Task: estimate the GGA-PBEsol result for tetragonal CoIn₈Tm₂ (P4/mmm).
Answer: average volume per atom 22 Å³/atom

Task: estimate the DD-RSH-CAM with spin-orbit coupling result for Os$_2$Ge$_3$ (P$\bar{4}$c2).
Answer: theoretical band gap 1.0 eV

Task: estimate the AMSET without the carriers' screening of phonons (r2SCAN's bands fitted to HSE06's, with spin-orbit coupling) result for Cu2ZrSe3 (C2/m).
Answer: μ$_n$ at 600 K from AMSET 23 cm² V⁻¹ s⁻¹, AMSET power factor at 600 K and optimal electron doping 13.0 μW/(cm K²), S (AMSET, n$_e$ = 10¹⁹ cm⁻³, T = 600 K) -390 uV/K, maximum n-type thermoelectric figure of merit at 600 K for an assumed κ$_L$ 0.54, electron mobility μ$_e$ at 600 K along the second-highest-mobility axis (AMSET) 15 cm² V⁻¹ s⁻¹ and electron POP scattering rate at 600 K (undoped crystal) 98.3 per ps

Q: What does r2SCAN+rVV10 give for Cs2Se (Pnma)?
A: The ΔE$_f$ is -1.3 eV atom⁻¹.